Calculated properties

Within GW (G0W0 from r2SCAN), N substituting for O (site 2 of 2) in CaSn2O3 (Pnma) (4.17% N) (remark: doubtful) is found to have a calculated widest gap near the Fermi level of 1.211 eV.

Within r2SCAN, orthorhombic Ta6W5Ru (Immm) is found to have a lattice constant a of 4.549 Å, a lattice constant b of 6.429 Å and a lattice constant c of 13.62 Å.

Substitutional germanium on the aluminum site (Ge_Al) in orthorhombic CaAl2Te4 (Cccm) (1 in every 12 substituted) was studied in r2SCAN, where its calculated widest gap near the Fermi level equals 0.862 eV and its calculated gap between filled and empty levels equals 0.000 eV.

the tetragonal BaRuZnP (100) surface (P4/nmm) (4.0-Å-thick slab) was studied in r2SCAN, where its mean distance to the nearest neighbour equals 2.550 Å, its distance between the film's outermost nuclei equals 2.252 Å and its shortest distance between two atoms equals 2.239 Å.

Substitutional germanium on the zinc site (Ge_Zn) in tetragonal ZnTa2O6 (P42/mnm) (1 in every 4 substituted) was studied in HSE06, where its calculated widest gap near the Fermi level equals 2.170 eV and its calculated gap between filled and empty levels equals 2.170 eV. Experiment gives undoped ZnTa2O6 (Pbcn) a band gap of 4.36 eV.

A neutral Na vacancy (site 1 of 2) in Na2PbMnCl6 (R3) (30-atom cell, from the pure elements) was studied in HSE06, where its defect formation energy equals 4.22 eV.

Within r2SCAN+rVV10, Nb substituting for Bi in Ba2BiTaO6 (R-3) (1 in 4) is found to have a net spin moment of the cell of 2 μB and a largest spin moment on one atom of 1.099 μB.

Within PBEsol, neutral gallium on the yttrium site (Ga_Y) in tetragonal Y2Cu4GaAl3 (P-4m2) (30-site supercell) is found to have a density of states within about 0.4 eV of the Fermi level of 0.447 states/eV per atom.

ScTa2Ru (Immm) was studied in PBEsol+DMFT, where its largest lasting moment of a d shell in the paramagnet equals 0.059 μB, its largest instantaneous moment of a d shell equals 1.471 μB and its mass enhancement of the quasiparticles equals 1.019.

Within r2SCAN+rVV10, triclinic Co8P8Te5Se3 (P1) is found to have a mean electron mass of 1.30 m_e.

The (010) surface of ZnVO3 (Cmcm) (15.2 Å film) was studied in HSEsol, where its calculated band gap equals 3.12 eV.

Within PBEsol, tetragonal ErNi2P2 (I4/mmm) is found to have a density of states within about 0.4 eV of the Fermi level of 1.245 states/eV per atom, a spin polarisation near the Fermi level of -70.03 % and a largest spin moment on one atom of 2.540 μB.